First-principles data

Within r2SCAN ΔSCF on r2SCAN+rVV10 geometries, a surface Ir atom (bonded to 9 Ir, and to Si of the adsorbate; 1.2 Å below the adsorbate-free surface's top heavy atom) beside intact adsorbed SiCl2 on Ir(111)-(2×2) with 0.25 ML of O in fcc sites (0.98 nm⁻² coverage) (remark: its lab check passed, but had no case like this; a bond of the surface opens) is found to have a BE(Ir 4f7/2) relative to the Fermi edge with single-line experimental calibration of 60.58 eV, an E_B(Ir 4f7/2) − E_B(substrate Ir 4f7/2) of -0.23 eV, an initial-state Ir 4f7/2 chemical shift referenced to the substrate signal of -0.42 eV and a screening component of the substrate-referenced iridium 4f7/2 binding-energy shift of 0.19 eV.